crystal  case  functional  remark  impurity segregation energy with respect to a substitutional lattice site in bulk NiSi2 (negative if bound) [eV]
Cu on the Si sublattice at the Σ5 (210)[001] symmetric tilt GB of NiSi2 with the fluorite structure  solute swapped for a Si atom 1.9 Å from the plane of the boundary, one per 1.30 nm² of boundary area  r²SCAN  not checked against measurements  0.32
substitutional B at a Si site of the coincidence interface joining Si-terminated NiSi2(111) to O-terminated alpha-quartz SiO2(0001)  solute occupying an Si site 0.7 Å from the interface plane, one per 0.88 nm², surface cells matched 7:4, rotated by 19.1°, SiO2 strained 2.4% and 2.4%  r²SCAN  not checked against measurements; an idealized interface, with no sites tried inside the SiO2; the partner has distorted  -1.05